Computed values

BaRu2O6 [P-31m] / DFT (r2SCAN) / formation energy -1.7 eV/atom
Y5GeSe4 [I4/m] / DFT (r2SCAN) / formation energy -1.9 eV/atom
rock salt CaSe / DFT (r2SCAN) / formation energy -2.3 eV/atom [expt.: formation enthalpy = -88 kcal/mol (298 K)]
AgBi5S8 [F-43m] / hybrid DFT (HSE06) / formation energy -0.3 eV/atom
CeRuGe5 [I4/mcm, #140] / DFT (r2SCAN) / formation energy -0.4 eV/atom
Ba3Zr2O7 [I4/mmm, #139] / hybrid DFT (HSE06) / formation energy -3.3 eV/atom
RbHTeO3 [P-1, #2] / DFT (r2SCAN) / formation energy -1.4 eV/atom
Pd5HgSe [P4/mmm] / DFT (r2SCAN) / formation energy -0.2 eV/atom
GdNiSi2 [Cmcm, #63] / DFT (r2SCAN) / formation energy -0.8 eV/atom
Li4SrP2 [R-3m, #166] / DFT (r2SCAN) / formation energy -1.0 eV/atom
Cu2CdSiTe2S2 [C2] / HSE06+D3 / formation energy -0.4 eV/atom
TbCrB4 [Pbam, #55] / DFT (r2SCAN) / formation energy -0.7 eV/atom
ZrCoGa [P-62m] / DFT (r2SCAN) / formation energy -0.5 eV/atom
Er4AgAl12 [Im-3m, #229] / DFT (r2SCAN) / formation energy -0.4 eV/atom
MnFeGaO4 [Imma] / hybrid DFT (HSE06) / formation energy -1.9 eV/atom
LuWO4 [P2/c, #13] / r2SCAN+U+rVV10 / formation energy -3.0 eV/atom